Simulation summary

Formula  Space group  System  Functional  Remark  Surface energy per unit area [J/m2]
CoPt4  No. 166  (10-11) surface, 9.4 Å film  PBEsol  -  2.24
AlGaN2  No. 156  (11-20) surface, 7.9 Å film  rSCAN  doubtful: it includes the strain energy of another functional's geometry  2.22
MnCoGe  P-62m  (10-10) surface, 10.5 Å film  r2SCAN  -  1.63
TiCo6Al5  No. 65  (010) surface, 12.0 Å film  MACE-MPA-0 (machine-learned potential)  -  1.96
BaSrPtO3  C2/m  (100) surface, 19.4 Å film  SCAN+rVV10  doubtful: it includes the strain energy of another functional's geometry  0.78
Rh2B  Pnma  (010) surface, 5.7 Å film  HSE06  doubtful: it includes the strain energy of another functional's geometry  1.96
Ta2Pd  No. 129  (001) surface, 9.3 Å film  rVV10  -  3.44
WMo2Cr  No. 99  (110) surface, 4.3 Å film  PET-OMat-S (machine-learned potential)  -  2.75